Simulation summary

With r2SCAN+rVV10, we obtain for ScSbTe [#139] a Sc 3d partial density of states at the Fermi level per eV per Sc atom of 0.083, a Sb 5s partial density of states at the Fermi level per eV per Sb atom of 0.016, a Sb 5p partial density of states at the Fermi level per eV per Sb atom of 0.13, a Te 5s partial density of states at the Fermi level per eV per Te atom of 0.001 and a Te 5p partial density of states at the Fermi level per eV per Te atom of 0.089.